Calculated properties

Q: What does PBEsol give for LaZnAl in P63mc?
A: The formation energy is -0.40 eV atom⁻¹.

Task: estimate the TM result for Ru2Ir4CoCu in C222 (remark: doubtful: it includes the strain energy of another functional's geometry).
Answer: formation energy 0.11 eV atom⁻¹

Q: What does PET-OMat-S (machine-learned potential) give for ZnHgSeTe in Pmm2?
A: The formation energy is -0.36 eV atom⁻¹.

Q: What does r2SCAN+rVV10 give for Hf3Fe4In in R-3m?
A: The formation energy is -0.01 eV atom⁻¹.

Q: What does PBEsol give for Al4S4SeTe in C2/m?
A: The formation energy is -0.47 eV atom⁻¹.

Q: What does PBEsol give for Y3Ni2ZnAl3 in P-62m?
A: The formation energy is -0.54 eV atom⁻¹.

Q: What does LDA give for In6S2Te7 in C2/m (remark: doubtful: it relaxed to a cell whose proportions differ from the given one's by over 8%)?
A: The formation energy is -0.35 eV atom⁻¹.

Task: estimate the r2SCAN+rVV10 result for W2MoTiTe8 in P3m1.
Answer: formation energy -0.28 eV atom⁻¹

Q: What does PBEsol give for Pb3Zn3S2Se4 in Cm?
A: The formation energy is -0.48 eV atom⁻¹.

Task: estimate the PBEsol result for InGa3P2As2 in Cm.
Answer: formation energy -0.31 eV atom⁻¹

Task: estimate the rev-vdW-DF2 result for MnRuBr6 in C2/m.
Answer: formation energy -0.64 eV atom⁻¹

Task: estimate the PBEsol result for RuAg4Cu5 in P3m1.
Answer: formation energy 0.18 eV atom⁻¹